Computed values

## bare Mo(110) surface, surface Mo atom (bonded to 10 Mo, and to 2 C and Ru of the adsorbate; level with the adsorbate-free surface's top heavy atom) beside reacted tricarbonyl(2,3-dimethylbutadiene)ruthenium (split into C8H10O2Ru (on Mo) and CO (on Mo)), adsorbed at a surface density of 0.89 × 10¹⁴ per cm²
r2SCAN on r2SCAN+rVV10 geometries results
remark: other products may be lower
net Bader charge of the molybdenum atom in the ground state: 0.44 e
final-state partial charge on Mo from Bader analysis, including the charge of the core hole: -0.05 e